We ran DFT (LDA) on orthorhombic Pb2TiZrO6 (space group Pmm2) and found that its volume per atom is 13 Å^3/atom.
When orthorhombic SnGe2N4 (space group Imma) ((001) biaxial strain, ε = -1%) is calculated with PET-OMAD-S (machine-learned potential), the volume per atom is 11 Å^3/atom.